DFT results

[r2SCAN+rVV10] amorphous Si2N2O with surface concentrations [NH2] = 1.7 nm⁻², [OH] = 3.4 nm⁻² and [NH] = 3.4 nm⁻², etch step (*O)SiF3 + HF(g) + HF(g) → *OH + HF(g) + SiF4(g) (HF breaking the last Si-O back bond, with a second HF as the proton's relay; once the site has reacted with 2 HF; the site also has a dative bond to *NH2), at the Si initially bonded to F at 1.64, 1.64 and 1.67 Å, N at 1.75 Å and O at 1.77 Å, breaking its 1.77 Å bond, 1.18 nm² cell (remark: its edge-sharing tetrahedra may be unusually reactive; one patch of a glass that a learned potential made; one site of one small amorphous model; the reference surface relaxed to a lower form; the surface is metastable, as it has a lower form): E_HOMO − E_vac of the slab (after the step, any gaseous product desorbed) = -5.26 eV, E_LUMO − E_vac of the slab (after the step, any gaseous product desorbed) = -0.99 eV, post-reaction outward dipole of the simulation cell minus that of the pre-reaction surface (any gas-phase product excluded) = 0.55 e Å